Computed values

Formula & Symmetry & Case & Theory & Remark & Result \\
\hline
pristine W(110) compared with an amorphous Si$_{3}$N$_{4}$ surface carrying 4.3 NH$_{2}$ and 4.3 NH groups per nm² & - & initial uptake of MoCl5 after the inhibitor 2,2,6,6-tetramethyl-3,5-heptanedione (enol) (100 Pa; a full layer wherever it stays), partial pressure of the precursor: 10 Pa & transition-state theory on rev-vdW-DF2//r2SCAN+rVV10 (no better than guessing on published processes) & this method missed its lab check on sticking probabilities; first steps on ideal surfaces, not a film's selectivity; one patch of a glass that a learned potential made; the limits are for a further step that takes 1 s or no time; the slab has a lower form; this approach missed its lab check on selectivity; uptake on Si3N4 may be too high; uptake on W(110) may be too high & log10 uptake-rate ratio, W(110) over Si$_{3}$N$_{4}$, at 550 °C (lower bound) 0.4; upper limit of log10 of the uptake rate on W(110) over that on Si$_{3}$N$_{4}$ at 550 °C 1.4 \\
c-boron phosphide & - & tin replacing phosphorus ($\mathrm{Sn_{P}}$), charge state -1, free-carrier scattering neglected, defect concentration 1 × 10²⁰ cm⁻³ & PBEsol (partly with r2SCAN force constants) + T-matrix and Boltzmann transport & the same calculation in r2SCAN missed its lab check on dopants that give free carriers & average inverse relaxation time for phonon-defect scattering at 1.5 THz 0.40 ns⁻¹; average inverse relaxation time for phonon-defect scattering at 2 THz 1.6 ns⁻¹; average inverse relaxation time for phonon-defect scattering at 3 THz 21 ns⁻¹; average inverse relaxation time for phonon-defect scattering at 4 THz 450 ns⁻¹; average inverse relaxation time for phonon-defect scattering at 6 THz 73 ns⁻¹; average inverse relaxation time for phonon-defect scattering at 8 THz 85 ns⁻¹ \\
diamond cubic Si & Fd-3m & Au on Si's site next to interstitial O, charge 0, spin 1/2, about Cs symmetry, nucleus: Si with 4 Si at 2.33 to 2.36 Å, 4.72 Å from the atom with the most spin, mean of 2 alike & DD-PBE0 on HSE06 geometries & the isotropic part lacks core polarization & isotropic ²⁹Si hyperfine parameter A$_{iso}$ -9.71 MHz; ²⁹Si anisotropic HFCC A$_{aniso}$ (A∥ = A$_{iso}$ + 2A_aniso) -2.45 MHz \\
Cl loss from MoOCl$_{2}$* to give MoOCl* and Cl* on the Si-terminated (10$\bar{1}$1) facet of hexagonal-phase MoSi$_{2}$ & - & - & rev-vdW-DF2 & this method puts whole depositions too far uphill & surface reaction energy ΔE, each adsorbate in its own cell -0.07 eV \\
a-In–Ga–Zn–O with cation ratio In:Ga:Zn = 2:1:2 & - & O atom (of a hydroxyl; neighbours Zn at 2.01 Å (which has 5 O), In at 2.25 Å (4 O); H at 0.981 Å; 0.98 Å from the defect) at interstitial H (charge -1; as a hydroxyl; nearest metals Zn at 2.4 Å, Zn at 2.4 Å, Zn at 2.6 Å, In at 2.9 Å and In at 3.0 Å) & HSE06 ΔSCF on r2SCAN geometries & a learned potential made the glass; it may ionize in a larger cell; metals trap two of the electrons, and in HSE06 such forms are almost never as stable as charge +1; includes a lasting rearrangement of the glass; without the cell's charged background, about 0.2 eV higher per unit of positive charge & core-electron binding energy shift ΔCEBE of O 1s from the O mean in the defect-free film -0.11 eV \\
a-In–Ga–Zn–O with cation ratio In:Ga:Zn = 2:2:1 & - & O atom (bonded to 1 In and 2 Ga at 1.80 to 2.15 Å), non-defective cell, melt-quench realization 5 & LAK on r2SCAN geometries & such values missed their lab check; a learned potential made the glass & ¹⁷O quadrupole coupling C_Q (eQV_zz/h) 4.74 MHz \\
bare (110) face of tungsten & - & reaction Ta(NMe2)5 → Ta(NMe2)4* + NMe2* (Ta(NMe2)5 = pentakis(dimethylamido)tantalum) at a full inhibitor layer of butanethiol (bound by BuSH → C4H9* + S* + ½ H2; 2.7 per nm²), 1.48 nm² surface unit cell, gas-phase pressure of 10 Pa & transition-state theory on r2SCAN+rVV10 & not checked against measurements; a product has no bond to the surface, and might desorb; an unconfirmed saddle; the inhibitors move aside, over an unknown barrier; the product can fall back, so it assumes a further step that takes 1 s; with estimated vibrations & log10 of the net rate per site in s⁻¹ at 150 °C, ignoring competing reactions -20.5; log10 of the net rate per site in s⁻¹ at 250 °C, ignoring competing reactions -19.4; log10 of the net rate per site in s⁻¹ at 350 °C, ignoring competing reactions -19.2 \\
gaseous Nb(NtBu)Br2⁺ & - & singlet, cation of: dibromo(tert-butylimido)niobium & ωB97X-D3(BJ) & - & ZPVE 3.528 eV \\